Formula, Symmetry, System, Theory, Result
monoclinic Zr2TiGeO8, #8, biaxially strained by -3.6% in the (010) plane, SevenNet-0 (machine-learned potential), average volume per atom 13.1 Å3/atom
GaAlN2, P3m1, on the lattice of InAlN2, SevenNet-0 (machine-learned potential), Hill-averaged shear modulus GH 84.44 GPa; modulus of elasticity (Hill average) 192.2 GPa; elastic stiffness constant C11 219.9 GPa; elastic stiffness constant C12 41.36 GPa; elastic stiffness constant C13 23.99 GPa; elastic stiffness constant C33 184.0 GPa